First-principles data

The (10-10) surface of Hf2ZrC3 [P-3m1] (5.7 Å film) was studied in SevenNet-0 (machine-learned potential), where its E_surf equals 3.68 J/m2.

Within r2SCAN+rVV10, a nanosheet of TaReS4 [Pm] (1L nanosheet) is found to have a calculated direct gap Eg,dir of 1.668 eV.

A (010)-oriented surface of Mo2AsP [Pmc21] (19.2 Å thick) was studied in PBE, where its E_surf equals 2.19 J/m2.

Ba4Se3S [Pm-3m] was studied in PET-OMat-S (machine-learned potential), where its isotropic aggregate VS equals 2.151 km/s and its θD^el equals 214.5 K.

Within vdW-DF-cx, the neutral point defect Si(Ge) (site 2 of 4) in SnSi4CGe4 [Cm] (supercell of 30 atoms) is found to have a mean density of states in a window of roughly ±0.4 eV centred on EF of 0.111 states/eV per atom.

Within PBEsol, a (110)-oriented surface of Nb3Mo4 [C2/m] (8.7 Å thick) is found to have a nearest-neighbor distance averaged over all atoms of 2.609 Å, a vertical distance between the film's topmost and bottommost nuclei of 7.664 Å and a separation of the closest pair of atoms of 2.502 Å.

A neutral Si vacancy (site 3 of 7) in CGe4Si7 [Cm] (36-atom cell) was studied in r2SCAN, where its average outward breathing displacement of the defect's nearest neighbours equals 0.160 Å and its maximum host-atom displacement equals 0.638 Å.

Within PW91, the (010) surface of InGaPAs [Cm] (4.1 Å film) is found to have an electron affinity of 3.50 eV.

CaGe2Sn3O6 [Cm] was studied in MACE-MPA-0 (machine-learned potential), where its ΔHf equals -1.59 eV per atom.

MnP-type molybdenum monoarsenide was studied in PET-OMat-S (machine-learned potential), where its ΔHf equals -0.24 eV per atom.

Within r2SCAN+D4, vulcanite CuTe [Pmmn] is found to have a mean density of states in a window of roughly ±0.2 eV centred on EF of 0.326 states/eV per atom and a mean Fermi velocity ⟨vF⟩ of 7.629 10⁵ m/s.

Within PBE+D3(BJ), a sheet of TaNbSe2Te2 [Cm] (2 layers) is found to have a nearest-neighbor distance averaged over all atoms of 2.650 Å, a thickness excluding van der Waals radii of 10.53 Å and an avg. interlayer spacing of 6.631 Å.

Within rev-vdW-DF2, a sheet of Sn2SSe [Pmc21] (2 layers) (remark: doubtful) is found to have a valence band maximum below the vacuum level of 4.64 eV.

Within PBE+D3(BJ), a nanosheet of CdBrI [P3m1] (1L nanosheet) is found to have a ΔHf of -0.89 eV per atom.

A (11-20)-oriented surface of WAlN2 [P3m1] (6.0 Å thick) was studied in PBE, where its nearest-neighbor distance averaged over all atoms equals 1.886 Å, its vertical distance between the film's topmost and bottommost nuclei equals 4.650 Å and its separation of the closest pair of atoms equals 1.823 Å.

A (110)-oriented surface of TiGeSi [F222] (4.2 Å thick) was studied in PBEsol, where its E_surf equals 1.94 J/m2.